Within harmonic transition-state theory on optB88-vdW//rev-vdW-DF2, the reaction Ru(CH2CHCHCH2)(PhEt)* → Ru(CH2CHCHCH)(PhEt)* + H* on Ru(0001) (PhEt: ethylbenzene) (remark: the same calculation in rev-vdW-DF2 missed its lab check on barriers; a bond is so stretched that an adsorbate may be little more than its pieces) is found to have a log10(k_f/s⁻¹) at 200 °C of 7.9, a log10(k_f/s⁻¹) at 300 °C of 8.8 and a log10(k_f/s⁻¹) at 400 °C of 9.3.
Within harmonic transition-state theory on r2SCAN+rVV10//rev-vdW-DF2, the reaction Rh(C2H4)2(Cp)* → Rh(C2H4)2* + (Cp)* on Rh(100) (remark: the same calculation in rev-vdW-DF2 missed its lab check on barriers; an adsorbate's ring lies on the surface, and has nearly left its metal; the barrier may be too low, as DFT didn't follow the whole path) is found to have a log10(k_f/s⁻¹) at 200 °C of 10.0, a log10(k_f/s⁻¹) at 300 °C of 10.5 and a log10(k_f/s⁻¹) at 400 °C of 10.9.
Within harmonic transition-state theory on optB88-vdW//rev-vdW-DF2, CH₃OH* → CH₃O* + H*, Ir(111), 2.5 Me-amd nm⁻² precoverage (1.61 nm² cell, Me-amd: N,N'-dimethylacetamidinate) (remark: the same calculation in rev-vdW-DF2 missed its lab check on clean surfaces' barriers) is found to have a log10(k_f/s⁻¹) at 200 °C of 5.4, a log10(k_f/s⁻¹) at 300 °C of 6.4, a log10(k_f/s⁻¹) at 400 °C of 7.2 and a base-10 logarithm of the per-site reverse rate constant in s⁻¹ at 300 °C and unit coverages of 8.5.
the reaction MoO2(acac)2* → MoO(acac)2* + O* on Mo(110) precovered with 5.7 CH3 per nm² (1.75 nm² cell, acac: acetylacetonate) was studied in harmonic transition-state theory on optB88-vdW//rev-vdW-DF2 (remark: the same calculation in rev-vdW-DF2 missed its lab check on clean surfaces' barriers; no saddle, and the path may rise further; may be too fast, as any rise to the separated fragments isn't counted), where its log10(k_f/s⁻¹) at 200 °C equals 9.0, its log10(k_f/s⁻¹) at 300 °C equals 9.6, its log10(k_f/s⁻¹) at 400 °C equals 10.1 and its log10 γ (reaction probability per gas-phase collision with the surface, no blocking by the layer, 300 °C) equals 0.0.